bare Mo(110), full inhibitor layer of benzenethiol (bound by PhSH → C6H5S* + ½ H2), 1.54 nm² cell, 2.0 molecules per nm² / r²SCAN+rVV10 / largest pinhole diameter after desorption of the least strongly bound molecule: 7.7 Å / van der Waals footprint of the molecules as a fraction of the surface area: 0.80 / maximum opening diameter: 1.9 Å / mean vertical distance from the surface to the molecules' topmost atoms: 2.8 Å
GaN(0001), with OH on three in four of the top Ga atoms and H2O on the rest, full inhibitor layer of butanethiol (bound by BuSH + OH* → C4H9S* + H2O), 1.05 nm² cell, 2.9 molecules per nm² / r²SCAN+rVV10 (remark: another form might fill its gaps; the slab has a lower form; this layer may not form) / largest pinhole diameter after desorption of the least strongly bound molecule: 5.8 Å / van der Waals footprint of the molecules as a fraction of the surface area: 0.63 / maximum opening diameter: 5.4 Å / mean vertical distance from the surface to the molecules' topmost atoms: 5.8 Å